DFT results

Ca-Cu-Al compound CaCuAl [Pnma, no. 62], (100)-oriented surface, 10.5 Å thick layer | DFT-r2SCAN | electronic density of states near the Fermi level (within about 0.2 eV): 0.405 states/eV per atom
SrRh2Bi2 [P21/m] | DFT-HSE06 | electronic density of states near the Fermi level (within about 0.2 eV): 0.401 states/eV per atom
PtNiF2 [R-3m], (11-20) surface, 8.4 Å film | DFT-PBEsol | electronic density of states near the Fermi level (within about 0.2 eV): 0.690 states/eV per atom | spin polarization around the Fermi energy: -48.30 % | largest single-site spin moment (m_max): 1.654 μB
NbMo3 [Fm-3m] | r2SCAN-L | electronic density of states near the Fermi level (within about 0.2 eV): 0.540 states/eV per atom | avg. Fermi velocity vF: 6.695 10⁵ m/s
MgHf2Ni2 [P4/mbm], (100) surface, 3.6 Å film | r2SCAN+rVV10 | electronic density of states near the Fermi level (within about 0.2 eV): 0.815 states/eV per atom
C14 ZrV2, (10-10)-oriented surface, 13.4 Å thick layer | DFT-r2SCAN | electronic density of states near the Fermi level (within about 0.2 eV): 1.519 states/eV per atom
SnAs [I4mm], (100) surface, 7.9 Å film | WC | electronic density of states near the Fermi level (within about 0.2 eV): 0.533 states/eV per atom
Y-Rh-Au compound Y2Rh2Au [P4/mbm, no. 127], (100)-oriented surface, 10.7 Å thick layer | DFT-r2SCAN | electronic density of states near the Fermi level (within about 0.2 eV): 0.530 states/eV per atom
Zr6RuIn [R-3], (10-10) surface, 7.0 Å film | GAM | electronic density of states near the Fermi level (within about 0.2 eV): 1.292 states/eV per atom
In-Sn-Bi compound InSnBi [I4mm, no. 107], (100)-oriented surface, 5.4 Å thick layer | SOGGA (remark: doubtful) | electronic density of states near the Fermi level (within about 0.2 eV): 0.457 states/eV per atom
tantalum silicide Ta2Si [Pnma, no. 62], (100)-oriented surface, 6.7 Å thick layer | HSE12s | electronic density of states near the Fermi level (within about 0.2 eV): 0.538 states/eV per atom
Zr-Zn-Ga-Al compound Zr2Zn2GaAl [P-6m2, no. 187], (11-20)-oriented surface, 4.3 Å thick layer | DFT-r2SCAN | electronic density of states near the Fermi level (within about 0.2 eV): 0.902 states/eV per atom
titanium vanadium carbide TiVC [I-42d, no. 122], (110)-oriented surface, 9.7 Å thick layer | DFT-r2SCAN (remark: doubtful: the cells may be in different spin or electronic states, so their differences needn't come from the stated change) | electronic density of states near the Fermi level (within about 0.2 eV): 0.829 states/eV per atom
Li-Au-Sn compound Li2AuSn2 [I41/amd, no. 141], (001)-oriented surface, 19.6 Å thick layer | DFT-r2SCAN (remark: doubtful) | electronic density of states near the Fermi level (within about 0.2 eV): 0.352 states/eV per atom
UAsTe [P4/nmm] | HSE12s | electronic density of states near the Fermi level (within about 0.2 eV): 0.315 states/eV per atom | spin polarization around the Fermi energy: 35.74 % | largest single-site spin moment (m_max): 2.010 μB; vs observed: UAsTe (UGeTe type, I4/mmm): ordered moment 1.6 μB (for U)
Zr2Ru3PdSi3 [Amm2], (010) surface, 21.7 Å film | r2SCAN+D3(BJ) | electronic density of states near the Fermi level (within about 0.2 eV): 0.526 states/eV per atom
Sc-Cu-Ga compound Sc2CuGa2 [P4/mbm, no. 127], (100)-oriented surface, 9.7 Å thick layer | DFT-PBEsol | electronic density of states near the Fermi level (within about 0.2 eV): 0.833 states/eV per atom
Ti-Al compound TiAl8 [I4/mmm, no. 139], (100)-oriented surface, 8.6 Å thick layer | WC (remark: doubtful) | electronic density of states near the Fermi level (within about 0.2 eV): 0.652 states/eV per atom
Mo-Ru-Ni compound Mo3Ru2Ni [P-6m2, no. 187] | DFT-HSE06 | electronic density of states near the Fermi level (within about 0.2 eV): 0.609 states/eV per atom
Sc-Pd-Zn compound ScPd5Zn4 [P4/mmm, no. 123], (110)-oriented surface, 6.7 Å thick layer | DFT-PBEsol | electronic density of states near the Fermi level (within about 0.2 eV): 0.369 states/eV per atom
barium silver germanide Ba4AgGe [C2/c, no. 15], (001)-oriented surface, 6.2 Å thick layer | DFT-PBEsol | electronic density of states near the Fermi level (within about 0.2 eV): 0.828 states/eV per atom
barium manganese iridium arsenide BaMnIrAs2 [I-4m2, no. 119], (100)-oriented surface, 7.9 Å thick layer | DFT-PBEsol (remark: not the ground state) | electronic density of states near the Fermi level (within about 0.2 eV): 0.424 states/eV per atom | largest single-site spin moment (m_max): 3.267 μB
rutile VO2, (101)-oriented surface, 11.9 Å thick layer | DFT (LDA) | electronic density of states near the Fermi level (within about 0.2 eV): 0.582 states/eV per atom | spin polarization around the Fermi energy: 7.46 % | largest single-site spin moment (m_max): 1.109 μB
hafnium antimonide Hf2Sb [I4/mmm, no. 139] | HSEsol | electronic density of states near the Fermi level (within about 0.2 eV): 0.666 states/eV per atom | avg. Fermi velocity vF: 3.519 10⁵ m/s